crystal & space group & case & theory & result \\
\hline
Ba2TiSnO6 & P4/mmm & +1% uniaxial strain along [001] & rigid-ion Morse (force field) & energy relative to the unstrained structure 0.705 meV/atom; σ_uniaxial (tensile > 0) 1.677 GPa \\
Pt2Si3 & P63/mmc, no. 194 & under biaxial strain of -1.5% in the (0001) plane & MACE-MPA-0 (machine-learned potential) & energy relative to the unstrained structure 6.215 meV/atom; mean biaxial stress (tension positive) -4.159 GPa \\